{"formula": "cubic diamond (carbon)", "case": "Ti_{C}, charge +1, spin 1/2, about C1 symmetry, nucleus: C with 3 C at 1.46 to 1.53 Å and 1 Ti at 1.81 Å, 1.81 Å from the atom with the most spin, the lower in isotropic coupling's size of 2 such", "xc": "DFT-HSE06", "¹³C hyperfine tensor eigenvalue with the smallest absolute value [MHz]": -1.41, "principal ¹³C hyperfine coupling constant of intermediate magnitude [MHz]": -1.95, "largest-magnitude principal value of the ¹³C hyperfine tensor [MHz]": 61.0, "core polarisation term of the ¹³C isotropic HFCC [MHz]": -23.7}